Calculated properties

According to transition-state theory on r2SCAN+rVV10, one CO molecule in low-density SiO$_2$ glass (at one cell's bottleneck, in a ring of 9 Si and 9 O atoms, centred 2.6 Å from the nearest atom of the undisturbed glass, closest contact C to O 2.75 Å) (remark: not checked against measurements; the glass is a bond-switching model; uncertain by an order of magnitude or more; a real film may be far more permeable) has a log10 of the permeability in mol/(m s Pa) (that cell's, dilute gas, 25 °C) of -13.6, a log10 of the permeability in mol/(m s Pa) (that cell's, dilute gas, 200 °C) of -13.8, a log10 of the permeability in mol/(m s Pa) (that cell's, dilute gas, 400 °C) of -13.9 and a log10 of the permeability in mol/(m s Pa) (that cell's, dilute gas, 900 °C) of -13.8.

At the transition-state theory on PBE0-D3(BJ) on r2SCAN+rVV10 geometries level, one H2O molecule in amorphous SiOCN with 11% H (modelled as Si40O40N18C10H14) (remark: not checked against measurements; the glass is a bond-switching model; may hold only below about 10^1 Pa; for the intact gas, which may also react with the glass; uncertain by an order of magnitude or more; a real film may be far more permeable; in some cells the top is approximate, as no saddle converged) shows a log10 of the permeability in mol/(m s Pa) (dilute gas, 25 °C, median over 5 cells) of -18.0.

According to transition-state theory on r2SCAN+rVV10, one CO2 molecule in organosilicate glass (SiCOH) with two methyl groups to three Si (modelled as Si27C18O45H54) (at one cell's bottleneck, centred 1.94 Å from the nearest atom of the undisturbed glass, closest contact O to H 2.41 Å) (remark: not checked against measurements; the glass is a bond-switching model; what the saddle joins is unconfirmed; the top is approximate, as no saddle converged; uncertain by an order of magnitude or more; a real film may be far more permeable) has a log10 of the permeability in mol/(m s Pa) (that cell's, dilute gas, 25 °C) of -12.5, a log10 of the permeability in mol/(m s Pa) (that cell's, dilute gas, 200 °C) of -13.2 and a log10 of the permeability in mol/(m s Pa) (that cell's, dilute gas, 400 °C) of -13.5.